Simulation summary

We ran r²SCAN on triclinic KC<sub>2</sub>O<sub>3</sub>F<sub>3</sub> (space group P1, no. 1) (element: O) and found that its average O 1s screening shift is 3.94 eV.
When KSbAs (space group C2/m) is calculated with r2SCAN+rVV10, the crystal density is 4.03 g/cm^3, the energy above the convex hull of competing phases is 8 meV atom⁻¹ and the atomization energy per atom is 2.68 eV/atom.
We ran r²SCAN on orthorhombic lithium zinc germanate (space group Cmc2<sub>1</sub>, no. 36) and found that its crystal density is 4.18 g/cm^3 and its atomization energy per atom is 4.52 eV/atom.
When rhombohedral Ho<sub>6</sub>WO<sub>12</sub> (space group R-3, no. 148) is calculated with r²SCAN (remark: 4f moments left out), the total magnetic moment per atom is 0.0 μ_B/atom.
When NaTlBi2 (space group P4/mmm) is calculated with PET-OMAD, quasi-harmonic to first order (on a structure that the potential relaxed and DFT didn't), the MLIP-predicted CLTE at T = 300 K, averaged over the three axes is 28.3 ppm/°C, the Grüneisen γ (300 K, ML potential) is 2.06, the MLIP-predicted coefficient of thermal expansion α<sub>a</sub> at 300 K is 17.7 ppm/°C, the α<sub>b</sub> (300 K, MLIP) is 17.7 ppm/°C and the linear thermal expansion coefficient α<sub>c</sub> at 300 K calculated with a machine learning interatomic potential is 49.3 ppm/°C.
We ran HSE on monoclinic LiWO<sub>2</sub>N (space group Cc, no. 9) and found that its computed energy gap is 2.8 eV.
We ran r²SCAN on cubic Li<sub>2</sub>NiAl (space group F-43m, no. 216) and found that its computed energy gap is 0.0 eV.
We ran GGA-PBEsol on rhombohedral Li<sub>12</sub>Zn<sub>3</sub>Al<sub>3</sub>Sn<sub>2</sub> (space group R3m, no. 160) and found that its average volume per atom is 16 Å³/atom.
When cubic Eu<sub>4</sub>Pd<sub>7</sub>Ge<sub>6</sub> (space group Im-3m, no. 229) is calculated with r²SCAN, the computed energy gap is 0.0 eV.
We ran r²SCAN on monoclinic Sr<sub>2</sub>SiS<sub>4</sub> (space group P2<sub>1</sub>, no. 4) and found that its average volume per atom is 25 Å³/atom.
We ran r²SCAN on ThPtSb (space group P-6m2) and found that its average volume per atom is 24 Å³/atom.
We ran r2SCAN+rVV10 on orthorhombic KCuBeSiSe<sub>4</sub> (space group Ama2, no. 40) and found that its energy separation to the next band at the valence band maximum is 0.92 eV, its smallest splitting between the lowest and next conduction bands near the conduction band minimum is 0.59 eV and its smallest energy separation to the next band among states near the valence band maximum is 0.54 eV.
When AlB2-type tungsten diboride is calculated with r²SCAN, the formation energy per atom is 0.0 eV/atom.
We ran r²SCAN on KScO2 (space group P63/mmc) and found that its total magnetic moment per atom is 0.0 μ_B/atom.
We ran r2SCAN+rVV10, from the optical spectrum on monoclinic calcium diantimonide (space group P2<sub>1</sub>/m, no. 11) and found that its ω<sub>p</sub>,intra is 2.35 eV.
When tetragonal CsHgCl<sub>3</sub> (space group I4/mmm, no. 139) is calculated with HSE, the computed lowest direct bandgap is 1.43 eV.
When rock-salt AgCl (space group Fm-3m) (gap: HSE06, wavelength: 589, thickness: 500) is calculated with r2SCAN+rVV10 with independent particles and HSE06's gap, where absorption reaches 1 per μm (remark: by direct transitions alone, 2.21 eV above the indirect gap), the threshold energy hν for an absorption coefficient of 1 per micron is 4.62 eV.
When SrZnOS (space group P63mc) is calculated with r²SCAN, the total magnetic moment per atom is 0.0 μ_B/atom.
We ran r2SCAN+rVV10 on KLi5Se3 (space group Amm2) and found that its crystal density is 2.86 g/cm^3 and its atomization energy per atom is 3.29 eV/atom.
When tetragonal RbRuAs (space group P4/nmm, no. 129) is calculated with r2SCAN+rVV10, the crystal density is 4.59 g/cm^3, the energy above the convex hull of competing phases is -8 meV atom⁻¹, the atomization energy per atom is 3.95 eV/atom and the N(E<sub>F</sub>) is 0.58 per eV per atom.
We ran r²SCAN on orthorhombic Li<sub>3</sub>PdO<sub>2</sub>F (space group Pmmm, no. 47) and found that its crystal density is 4.38 g/cm^3, its energy above the convex hull of competing phases is 23 meV atom⁻¹ and its atomization energy per atom is 4.15 eV/atom.
We ran GGA-PBEsol on hexagonal Hf<sub>2</sub>CSe (space group P6<sub>3</sub>/mmc, no. 194) and found that its electron-phonon resistivity at 300 K is 13 μΩ-cm.
We ran r²SCAN on cubic Mn<sub>2</sub>RuRh (space group Fm-3m, no. 225) and found that its largest local moment is 3.63 μ_B, its saturation magnetization is 0.00 T, its abs(P(E<sub>F</sub>)) is 0.0 % and its magnetic energy difference ΔE = E<sub>other</sub> − E<sub>FM</sub> (lowest-energy other order) is -13 meV per magnetic atom.
We ran r2SCAN+rVV10 on Ta2BS2 (space group P-3m1) and found that its solar absorption efficiency of a flat surface is 56 %, its −ε′/ε″ (633 nm) is 0.00 and its reflectivity R(λ = 633 nm) is 23 %.